DFT results

BeCdSn2As4 [I-42m]
functional: r2SCAN+rVV10
shear modulus: 35 GPa
Young's modulus: 89 GPa

(0001) Cd(OH)Cl surface [P-3m1]
functional: HSE06, as a correction to r2SCAN
ionisation energy by HSE06: 8.87 eV
electron affinity by HSE06: 5.37 eV

La3NTe3 [Pnma]
functional: r2SCAN+rVV10
computed least direct gap: 0.81 eV

NaSr2Ir6Be2B4 [Fddd], neutral Sr-site vacancy, at the Sr-rich extreme
functional: r2SCAN
formation energy: 4.38 eV

(20-21) Ru8B3 surface [P63/mmc]
functional: r2SCAN
surface energy: 2.87 J/m2

CsTa14Nb4W16S4 [P4/mmm]
functional: r2SCAN
volume: 18.1 Å³/atom

KYMgGe2Se6 [P312]
functional: HSE06
computed least direct gap: 2.80 eV
computed band gap with spin-orbit coupling: 2.67 eV

(1 0 3) Mg2In12Sn10PTe23 surface [Imm2]
functional: r2SCAN
surface energy: 0.23 J/m2

(0 1 0) VRu3Ir2 surface [Cmcm]
functional: r2SCAN
work function: 4.94 eV

LiIn2Al2Sb3Te2 [I-4m2]
functional: r2SCAN+rVV10
magnetic moment: 0.00 μB/atom

BiNbO5 [P21/c]
functional: HSE06
computed band gap: 0.73 eV

B2 YPd
functional: r2SCAN with the RPA's correction
mean energy of a set of vacancies with the RPA's correction: 1.26 eV

Li2Ag8Be5Ge4SiS20 [I-4]
functional: HSE06
magnetic moment: 0.00 μB/atom

orthorhombic perovskite LaGaO3
functional: r2SCAN
density: 7.21 g/cm³
energy above competing phases: -16 meV/atom
cohesive energy: 6.02 eV/atom
experiment: density = 7.208 g/cm³ (perovskite, from unit-cell volume)

Sr2MgO2Te [P4/mmm]
functional: the study of doping limits (r2SCAN+rVV10, against HSE06's band edges)
p-type doping limit above the valence-band top: -0.41 eV
n-type doping limit below the conduction-band bottom: -0.97 eV

Bi14WO24 [P1]
functional: HSE06
computed least direct gap: 3.85 eV
computed band gap with spin-orbit coupling: 3.47 eV

V3ReFeSb [Amm2]
functional: r2SCAN
volume: 15.7 Å³/atom

(1 0 0) AgCuSnTe3 surface [P21/m]
functional: r2SCAN+rVV10
remark: perhaps lowered by a distortion
surface energy: 0.43 J/m2

Ra3Ba13O16 [Im-3m]
functional: r2SCAN
density: 6.49 g/cm³
energy above competing phases: 6 meV/atom
cohesive energy: 5.10 eV/atom

Ni4Pt4Cu6Sb5 [I-4]
functional: r2SCAN
volume: 15.1 Å³/atom

Zr2O3Se [P4/nmm]
functional: r2SCAN+rVV10
bulk modulus: 88 GPa

Cd9Te7Se2 [F-43m]
functional: r2SCAN+rVV10
shear modulus: 13 GPa
Young's modulus: 35 GPa

SrYGe [I4/mmm]
functional: r2SCAN
magnetic moment: 0.00 μB/atom

(1 0 3) Mg2Nb3N5 surface [C2/m]
functional: the study of adsorption in HSE06 (starting from r2SCAN's structures)
adsorption energy of H by HSE06: -0.45 eV
adsorption energy of Cl by HSE06: -1.90 eV
adsorption energy of H less that of Cl by HSE06: 1.44 eV